CaY2Cu (space group P4/mmm), Li substituting for Cu, 1 in 8
functional: PBEsol
energy of substitution: 0.71 eV

AgNa4Cl5 (space group C2/m, #12), tellurium atom occupying a chlorine lattice site (site 2 of 3), 1 in 15
functional: LAK
remark: doubtful: it includes the strain energy of another functional's geometry
energy of substitution: 4.15 eV

CdAs2 (cadmium diarsenide) (space group I4_122, #98), platinum atom occupying an arsenic lattice site, 1 in 16
functional: PBEsol
energy of substitution: 1.44 eV

tetragonal lanthanum orthovanadate (space group I4_1/amd, #141), antimony atom occupying a vanadium lattice site, 1 in 6
functional: r2SCAN
remark: doubtful: two programs disagree under PBEsol
energy of substitution: 5.12 eV